Computed values

r2SCAN, against HSE06's band edges run on CdBe₂Se₃ (cadmium beryllium selenide) in Fdd2, lithium interstitial finished: donor level below the CBM = 0.27 eV, acceptor energy level EA measured from the top of the valence band = 3.06 eV, depth ΔE of the deepest defect level from the closer of Ec and Ev = 0.27 eV
r²SCAN run on Li-Ag compound LiAg₃ in Pm3̄m, (211) surface finished: surface formation energy = 0.95 J/m^2
r2SCAN+U run on Ni₂TiO₄ (nickel titanium oxide) in Fd3̄m, (110) surface finished: surface formation energy = 1.69 J/m^2
optB86b-vdW run on ScTiSe₄ (scandium titanium selenide) in P2/m, (001) surface finished: electron work function = 6.16 eV